First-principles data

YNiSb (110)/KBr (110) heterojunction, coincidence cell 3 by r²SCAN+rVV10 with HSE06 band edges → valence offset (film less substrate) 4.37 eV, conduction offset (film less substrate) -0.748 eV
GeAsSe (001)/In2O3 (100) heterojunction by r²SCAN+rVV10 with HSE06 band edges → valence offset (film less substrate) 0.965 eV, conduction offset (film less substrate) 0.639 eV
cubic LaAlO3 (100)/SrTiO3 (100) heterojunction, coincidence cell 2 by r²SCAN+rVV10 with HSE06 band edges → valence offset (film less substrate) -0.269 eV, conduction offset (film less substrate) 1.26 eV [experimental value: the interface of SrTiO3 with LaAlO3: valence band offset 0.35 eV (SrTiO3's edge is the higher, LaAlO3 film grown by molecular beam epitaxy on SrTiO3, core-level photoemission)]
BaMg2As2 (10-11)/TiO2 (100) [P4_2/mnm] heterojunction by r²SCAN+rVV10 with HSE06 band edges → valence offset (film less substrate) 2.72 eV, conduction offset (film less substrate) 0.921 eV
CdZnTe2 (001) [zincblende (100)]/tetragonal BaTiO3 (100) heterojunction by r²SCAN+rVV10 with HSE06 band edges → valence offset (film less substrate) 3.04 eV, conduction offset (film less substrate) 1.28 eV
La4O4Se3 (100)/Cu2ZnSiTe4 (001) heterojunction by r²SCAN+rVV10 with HSE06 band edges → valence offset (film less substrate) -1.18 eV, conduction offset (film less substrate) 0.167 eV
Pm-3m Mg3NF3(100) on Immm LiC(011) by r²SCAN+rVV10 with HSE06 band edges → valence offset (film less substrate) 0.700 eV, conduction offset (film less substrate) 1.54 eV
P42/mnm TiO2(100) on F-43m ZnSe(100) by r²SCAN+rVV10 with HSE06 band edges → valence offset (film less substrate) -2.77 eV, conduction offset (film less substrate) -1.74 eV
BaZnF4 (010)/BeS (110) heterojunction by r²SCAN+rVV10 with HSE06 band edges → valence offset (film less substrate) -3.26 eV, conduction offset (film less substrate) -0.177 eV
SrZnF4 (001)/BaSrTi2O6 (110) [perovskite (100)] heterojunction by r²SCAN+rVV10 with HSE06 band edges → valence offset (film less substrate) -1.63 eV, conduction offset (film less substrate) 2.72 eV
P-4m2 InGaAs2(100) [zincblende (110)] on P4/nmm LaCuOS(102) by r²SCAN+rVV10 with HSE06 band edges → valence offset (film less substrate) 0.746 eV, conduction offset (film less substrate) -1.55 eV
P63/mmc AgCoO2(0001) on Fm-3m CaS(100) by r²SCAN+rVV10 with HSE06 band edges → valence offset (film less substrate) 1.96 eV, conduction offset (film less substrate) 1.36 eV
InGaSb2 (100) [zincblende (110)]/LaYO3 (001) heterojunction by r²SCAN+rVV10 with HSE06 band edges → valence offset (film less substrate) 3.05 eV, conduction offset (film less substrate) -3.19 eV
Sr2Sn (100)/InBO3 (10-11) heterojunction by r²SCAN+rVV10 with HSE06 band edges → valence offset (film less substrate) 4.55 eV, conduction offset (film less substrate) 0.318 eV
CsCl (100)/Si (100) heterojunction by r²SCAN+rVV10 with HSE06 band edges → valence offset (film less substrate) -3.88 eV, conduction offset (film less substrate) 1.60 eV
RbTbS2 (10-14)/CaPdF6 (01-12) heterojunction by r²SCAN+rVV10 with HSE06 band edges (remark: 4f levels left out) → valence offset (film less substrate) 3.33 eV, conduction offset (film less substrate) 2.02 eV
SrF2 (111)/InP (111)B heterojunction, coincidence cell 2 by r²SCAN+rVV10 with HSE06 band edges → valence offset (film less substrate) -5.24 eV, conduction offset (film less substrate) 2.44 eV [experimental value: the interface of SrF2 with InP: valence band offset 6.4 eV (in size, (001) face, photoemission), conduction band offset 3.46 eV (in size, (001) face, photoemission)]
Cmcm YBO3(100) on P42/mnm MgF2(110) by r²SCAN+rVV10 with HSE06 band edges → valence offset (film less substrate) 2.62 eV, conduction offset (film less substrate) 0.108 eV
SrTiO3 (100)/ScPtSb (100) heterojunction, coincidence cell 2 by r²SCAN+rVV10 with HSE06 band edges → valence offset (film less substrate) -3.56 eV, conduction offset (film less substrate) -1.00 eV
orthorhombic SrZrO3 (010)/orthorhombic BaTiO3 (100) heterojunction by r²SCAN+rVV10 with HSE06 band edges → valence offset (film less substrate) -0.409 eV, conduction offset (film less substrate) 1.38 eV
Fm-3m LiBr(100) on Fm-3m MgS(100) by r²SCAN+rVV10 with HSE06 band edges → valence offset (film less substrate) -1.01 eV, conduction offset (film less substrate) 1.29 eV
KLaO2 (0001)/RbNdSe2 (0001) heterojunction by r²SCAN+rVV10 with HSE06 band edges (remark: 4f levels left out) → valence offset (film less substrate) -0.752 eV, conduction offset (film less substrate) 1.87 eV
SrNb2O6 (010)/CuInS2 (110) heterojunction by r²SCAN+rVV10 with HSE06 band edges → valence offset (film less substrate) -3.17 eV, conduction offset (film less substrate) 0.148 eV
SrSiO3 (11-1)/CdAs2 (110) heterojunction by r²SCAN+rVV10 with HSE06 band edges → valence offset (film less substrate) -3.89 eV, conduction offset (film less substrate) 1.66 eV